{"compound": "second intermediate in the aqueous cleavage of the Hf-O bond of Hf(OH)3-OZr(OH)3 (a cluster model of doped or mixed HfO2) by HF2⁻", "system": "3 further explicit waters, etchant at 1 mol/L, a path on which the metal first binds the new group; at this point: with the bond whole and a new group other than water on the metal", "method": "ωB97M-V/SMD//B3LYP-D4", "Hf-O WBO (bond to leaving group)": 0.76, "IAO atomic charge at the Hf centre [e]": 1.73, "q_IAO(leaving O) [e]": -0.86}
{"compound": "tetragonal Al3Nb (niobium trialuminide)", "space_group": "I4/mmm", "system": "niobium atoms randomly occupying aluminum lattice sites, D022 structure, 6.2 per 100 lattice sites, or 8% of the Al sites, atoms at rest, averaged over directions", "method": "LDA + Kubo-Greenwood on PBEsol geometries", "remark": "not checked against measurements; the true value may be far higher, owing to localization; may be somewhat high, as the method gives the perfect crystal a resistivity too; the host has few or slow carriers, so it may be off severalfold", "ρ_0 [μΩ cm]": 326, "ratio of residual resistivity ρ_0 to defect content [μΩ cm per % of sites]": 52}
{"compound": "gas-phase dissociation ZnMe2(py) → ZnMe(py) + CH3", "system": "py: pyridine", "method": "PBE0-D3(BJ)//ωB97X-D3(BJ)", "remark": "not checked against measurements", "bond dissociation energy D_0 [eV]": 2.83}
{"compound": "Sn-doped polar orthorhombic (Pca2_1) HfO2 with Sn on 3.12% of the cation sites and uncompensated vacancies on 1.56% of the O sites", "system": "stress-free, one quasi-random Hf31SnO63 cell, single domain, axis 1 the long one and 3 along the polarization as counted from fluorite", "method": "DFT-r2SCAN", "remark": "not checked against measurements", "piezoelectric coefficient e33 [C/m²]": -1.17, "piezoelectric coefficient e31 [C/m²]": -1.89, "piezoelectric coefficient e32 [C/m²]": -1.54, "piezoelectric coefficient e15 [C/m²]": -0.33, "piezoelectric coefficient e24 [C/m²]": 0.62}
{"compound": "gas-phase dissociative electron attachment e⁻ + Si(OH)3(OMe) → Si(OH)2(OMe) + OH⁻", "method": "CCSD(T)//ωB97X-D3(BJ)", "remark": "not checked against measurements", "thermodynamic energy threshold E_thr at 0 K [eV]": 4.15}
{"compound": "surface-hydroxylated m-HfO2(-111) (2.3 OH_t and 2.3 OH_br per nm²)", "system": "C atom (bonded to 2 H, C and Si) of intact adsorbed (3-aminopropyl)triethoxysilane, coverage 0.76 per nm²", "method": "r²SCAN ΔSCF on r²SCAN+rVV10 geometries", "remark": "its lab check passed, but had no case like this; partly dissociated, with a bond stretched by over 18%; a bond of the surface opens", "C 1s core-electron binding energy (CEBE) from the adsorbate-free substrate's vacuum level on a scale anchored to one measured line [eV]": 288.71}
{"compound": "diffusion of subsurface O toward the Al/Sc-terminated Al3Sc(111) surface", "system": "the most weakly bound atom of an adsorbed layer of 4.6 O atoms/nm² (4 per cell), with the others left on the surface, from its most stable site up to 2.15 Å deep to that on the surface", "method": "BEEF-vdW + harmonic transition-state theory on rescaled rev-vdW-DF2 geometries and vibrations", "remark": "not checked against measurements", "log₁₀(k/s⁻¹) at 200 °C": 12.0, "log₁₀(k/s⁻¹) at 300 °C": 12.1, "log₁₀(k/s⁻¹) at 400 °C": 12.2}
{"compound": "Cu_Ru substitutional defect in amorphous Ru70Ta30", "system": "mean over sites", "method": "RPBE on r²SCAN geometries", "remark": "not checked against measurements; a learned potential made the glass; sites were chosen for an easy hop of the host's atom", "binding energy with an adjacent ruthenium vacancy, positive when binding is favorable [eV]": 0.11, "vacancy exchange barrier with a neighboring Ru vacancy [eV]": 0.25}